With rev-vdW-DF2, we obtain for Mo(N(CH3)2)3 adsorbed on Mo/N-terminated β-Mo2N(001) (remark: this method missed its lab check) a formation energy relative to Mo(s), CH<sub>4</sub>(g), NH<sub>3</sub>(g) and H<sub>2</sub>(g) of 2.88 eV.
Calculations on C on Al's site next to N on O's site in alpha-Al2O3 in R-3c (charge 0, C1 symmetry, local vibrational mode: the 2nd highest of 3) with RPBE at r²SCAN's lattice (remark: its lab check passed, but had no case like this) yield a harmonic wavenumber of 1121 1/cm.
Calculations on the reaction 3 MoO2F2(g) + 2 CH3CH2I(g) → Mo(s) + 2 MoOF3(g) + 4 CO(g) + 5 H2(g) + 2 I(g) with r²SCAN+rVV10//rev-vdW-DF2 (remark: this method missed its lab check, putting depositions too far uphill) yield an electronic reaction energy ΔE<sub>r</sub> of 12.45 eV, a free energy change of the reaction at 200 °C, 1 bar of each gas of 6.22 eV, a free energy change of the reaction at 300 °C, 1 bar of each gas of 5.14 eV and a free energy change of the reaction at 400 °C, 1 bar of each gas of 4.07 eV.
Calculations on oxygen interstitial at a coherent twin boundary (CTB) lying on (111) in Si in Fd-3m (charge 0, relative to its lowest site in the bulk) with r²SCAN (VASP) (remark: not checked against measurements) yield an E<sub>seg</sub> (0.0 Å from the fault midplane, coordinated by 2 Si) of -0.016 eV, an E<sub>seg</sub> (1.4 Å from the fault midplane, coordinated by 2 Si) of 0.014 eV and an E<sub>seg</sub> (3.2 Å from the fault midplane, coordinated by 2 Si) of 0.058 eV.
With LAK on r²SCAN geometries, we obtain for an O atom (neighbours In at 2.11 Å (which has 4 O), In at 2.14 Å (5 O), In at 2.29 Å (6 O), In at 2.37 Å (6 O); 2.54 Å from the defect) at an O vacancy (charge +1; the missing O was bonded to 4 In; nearest metals In at 2.2 Å, In at 2.3 Å, In at 2.5 Å, In at 2.7 Å and Ga at 3.3 Å) in amorphous indium gallium zinc oxide with an atomic ratio of In:Ga:Zn = 4:1:1 (remark: a learned potential made the glass; it may ionize in a larger cell; this form is never the stable one in HSE06) a s contribution to the local spin moment in the PAW sphere of 0.007 electrons and a p-projected spin density integrated over the atomic PAW sphere of 0.052 electrons.
With scalar-relativistic r²SCAN, we obtain for the Ni–Kr pair (neutral atoms, isolated) (lowest electronic state found) an E(next) − E(lowest) for the electron configurations found at R = 2 Å of 0.08 eV, an E(next) − E(lowest) for the electron configurations found at R = 2.2 Å of 0.16 eV, an E(next) − E(lowest) for the electron configurations found at R = 2.4 Å of 0.17 eV, an E(next) − E(lowest) for the electron configurations found at R = 2.6 Å of 0.14 eV and an E(next) − E(lowest) for the electron configurations found at R = 2.8 Å of 0.10 eV.
Calculations on Mo(CO)6 adsorbed on a full inhibitor layer of 2,2,6,6-tetramethyl-3,5-heptanedione (enol) (bound by Hthd + OH* → C11H19O2* + H2O; 1.4 per nm²) on a-SiO<sub>2</sub> slab with 4.1 surface OH per nm² (1.45 nm² cell) with optB88-vdW//r²SCAN+rVV10 (remark: not checked against measurements; one patch of a glass that a learned potential made; the reference layer relaxed to a lower form; the slab has a lower form) yield an energy of molecular adsorption, with negative values meaning bound of -0.76 eV.
With GGA-PBEsol, we obtain for HfO<sub>2</sub> in the antipolar orthorhombic Pbca structure with a non-compensated O vacancy content of 6.25% (per O site) (stress-free, Hf32O60 cell) (remark: not checked against measurements) a calculated bandgap (counting any defect levels) of 1.05 eV.
With HSE06//r²SCAN+rVV10, we obtain for the reaction O(surface) + Cl2(g) → 2 Cl(surface) + 1/2 O2(g) on initially bare monoclinic HfO2(-111), after replacing 5.3 O per nm² by 2 Cl each (1.31 nm² cell) (remark: not checked against measurements; a rebuilt layer, which a real surface needn't reach) a mean reaction energy between zero coverage and this coverage of -0.20 eV.
With B2GP-PLYP-D3(BJ)//ωB97X-D3(BJ), we obtain for gaseous IrBr2⁺ (quintet, cation of: iridium dibromide) (remark: a ground state's spin is unsure) a relative electronic energy of the triplet (quintet = 0) of 0.06 eV.
Calculations on polar orthorhombic (Pca21) Hf0.5Zr0.5O2 with Ga on 6.25% of the cation sites and compensating vacancies on 1.56% of the O sites ((001) film at +2% biaxial strain, one quasi-random Hf15Zr15Ga2O63 cell, single domain, axis 1 the long one and 3 along the polarization as counted from fluorite) with r²SCAN+rVV10 (remark: not checked against measurements) yield a clamped-film piezoelectric coefficient d<sub>33</sub>,f along the film normal of -5.11 pm/V.
Calculations on an interstitial N atom (N<sub>i</sub>) in β-Ga<sub>2</sub>O<sub>3</sub> in C2/m with G0W0 from r²SCAN + r²SCAN relaxation energies (remark: a lower state may be missing; an unsure finite-size correction; a charge may not be stable; the host's gap may be too narrow; not converged with the cell's size; not checked against measurements) yield a (2+/3+) thermodynamic transition level above the valence band edge of 1.67 eV.
Calculations on a single Ir adatom at an A-type step on Ir(111) with 50% Co in the edge row, at every other site with transition-state theory on PBEsol (remark: the same calculation in r2SCAN+rVV10 missed its lab check on barriers; the adatom is metastable, as it's lower once it enters or rearranges the surface; the added element's arrangement is assumed) yield a rate constant k(25 °C) per path for hops along the step's lower edge of 8e-13 s⁻¹, a rate constant k(100 °C) per path for hops along the step's lower edge of 7.6e-08 s⁻¹, a rate constant k(250 °C) per path for hops along the step's lower edge of 0.036 s⁻¹ and a rate constant k(400 °C) per path for hops along the step's lower edge of 51 s⁻¹.
Calculations on Zr on Sn's site in rutile SnO2 in P42/mnm (neutral, averaged over directions) with HSE06 (partly with r²SCAN force constants) + T-matrix and Boltzmann transport (remark: the same calculation in r2SCAN missed its lab check) yield a defect concentration n<sub>d</sub> that lowers κ<sub>L</sub> by 10% at 300 K of 1.8e+20 cm^-3.
With r²SCAN, we obtain for HfO<sub>2</sub>:Ti (12.5 cat%) in the monoclinic P21/c phase (clamped to the polar phase's (001) plane at -2% biaxial strain, in its own lowest orientation, one quasi-random Hf28Ti4O64 cell) (remark: not checked against measurements) a mean static k value at fixed strain of 19.2, a zero-frequency out-of-plane permittivity, strain-clamped, with the long axis along the film normal and an in-plane twofold axis of 15.9, an average high-frequency dielectric constant ε<sub>∞</sub> of 4.84, a smallest principal static relative permittivity, strain-clamped of 15.2, a middle eigenvalue of the static dielectric tensor at fixed strain of 20.9 and an ε<sub>max</sub>^S (static, largest principal value) of 21.5.
With harmonic transition-state theory on optB88-vdW//rev-vdW-DF2, we obtain for *Al(CH<sub>3</sub>O)(CH<sub>3</sub>) → *Al(CH<sub>3</sub>) + *CH<sub>3</sub>O on the Al-terminated (110) facet of Al<sub>3</sub>Ta (remark: the same calculation in rev-vdW-DF2 missed its lab check on barriers) a log10 of the forward rate constant in s⁻¹ at 200 °C of 4.0, a log10 of the forward rate constant in s⁻¹ at 300 °C of 5.4, a log10 of the forward rate constant in s⁻¹ at 400 °C of 6.4 and a log10 of the site-normalized backward rate constant in s⁻¹ at unit coverages, 300 °C of 10.7.
With r²SCAN+rVV10 on rescaled r²SCAN geometries, we obtain for B trapped at a vacancy in W in Im-3m (B next to 5 W, including the vacancy's formation, B taken from B2H6 with release of H2) (remark: not checked against measurements) a solution energy E<sub>sol</sub> excluding zero-point energy of 2.98 eV and an E<sub>sol</sub> incl. r2SCAN ZPE of 2.60 eV.
With HSE, we obtain for a B vacancy (VB) in BN in F-43m (charge 0, spin 3/2, about Td symmetry, nucleus: N with 3 B at 1.52 Å, with the most spin, mean of 4 alike) an isotropic ¹⁴N hfcc of 17.8 MHz, a dipolar hyperfine coupling T of ¹⁴N (A∥ = A<sub>iso</sub> + 2T) of 10.8 MHz, a quadrupolar coupling constant C<sub>Q</sub> for nitrogen-14 of 2.21 MHz, a η<sub>EFG</sub> of 0.00, an atomic spin population (Voronoi partitioning) of 0.609 electrons and an atomic s spin population ρ<sub>s</sub> (PAW sphere) of 0.027 electrons.
With r²SCAN, we obtain for strontium- and titanium-codoped wurtzite GaN, with 12.5% and 12.5% of cation sites occupied, respectively (stress-free, one quasi-random Ga36Sr6Ti6N48 cell) (remark: not checked against measurements) a static dielectric tensor component ε<sub>11</sub> = ε<sub>22</sub> at constant strain (3 ∥ c) of 12.03 and an ε<sub>zz</sub> (static, z ∥ c) at constant strain of 13.61.
Calculations on a Mo atom (bonded to 2 O and 2 Cl, and to Ru of the surface) of intact adsorbed MoO2Cl2 on bare Ru(0001) (coverage 0.99 per nm²) with PBEsol ΔSCF on r²SCAN+rVV10 geometries (remark: its lab check passed, but had no case like this; partly dissociated, with a bond stretched by over 18%; its calibration, in a metal, may not carry over; at best metastable, as a reacted form is lower; less sure for a transition metal in a compound) yield a Mo 3d5/2 core-electron binding energy (CEBE) from E<sub>F</sub> on a scale anchored to one measured line of 228.90 eV.
With r²SCAN, we obtain for an O atom (bonded to 2 In, 1 Ga and 1 Zn; 2.66 Å from the defect) at an O vacancy holding one H (charge +1; as H on metal; the missing O was bonded to 1 Ga and 2 Zn; nearest metals Ga at 1.8 Å, Zn at 2.0 Å, Zn at 2.3 Å, Zn at 2.9 Å and Zn at 3.2 Å) in amorphous In-Ga-Zn oxide (In:Ga:Zn = 5:1:3) (remark: not checked against measurements; a learned potential made the glass; without the cell's charged background, about 0.2 eV higher per unit of positive charge; with the core hole its sign may differ) an initial-state O 1s core-level binding energy shift relative to the O average in the defect-free film of 0.51 eV and an initial-state oxygen 1s core-electron binding energy minus that of the same atom without the defect of 0.14 eV.
With optB88-vdW//rev-vdW-DF2, we obtain for Al(CH<sub>3</sub>CH(CH<sub>2</sub>)CH<sub>3</sub>)2Br* decomposition to Al(CH<sub>3</sub>CH(CH<sub>2</sub>)CH<sub>3</sub>)2* + Br* on the Al termination of Al<sub>3</sub>Ti(110) (remark: the same calculation in rev-vdW-DF2 missed its lab check) a barrier height from the adsorbed reactant to the transition state of 0.06 eV and a transition-state energy relative to the gas-phase reactant of -1.38 eV.
Calculations on a surface O atom (bonded to Ga and In, and to Mg of the adsorbate; 0.1 Å below the adsorbate-free surface's top heavy atom) beside intact adsorbed MgCp2 on InGaZnO<sub>4</sub> (amorphous, bare surface) (coverage 0.86 per nm²) with HSE06 ΔSCF on r²SCAN+rVV10 geometries (remark: its lab check passed, but had no case like this; one small patch, and a learned potential made the glass; partly dissociated, with a bond stretched by over 18%; at best metastable, as a reacted form is lower) yield a binding energy E<sub>b</sub> of the oxygen 1s level with respect to the vacuum level of the surface without adsorbates (calibrated to one measured line) of 536.24 eV and an O 1s core-level shift with respect to the substrate line of 0.19 eV.
Calculations on a Zr atom (bonded to 4 N, and to N of the surface) of intact adsorbed Zr(NMe2)4 on amorphous Si3N4 with 4.3 NH2 and 4.3 NH per nm² (coverage 0.86 per nm²) with HSE06 ΔSCF on r²SCAN+rVV10 geometries (remark: not checked against measurements; one small patch, and a learned potential made the glass; the surface is metastable, as it has a lower form; partly dissociated, with a bond stretched by over 18%; a bond of the surface opens; less sure for a transition metal in a compound) yield a core-level Zr 3d5/2 binding-energy shift (relative to Zr bonded to 4 N in gaseous Zr(NMe2)4) of -0.23 eV.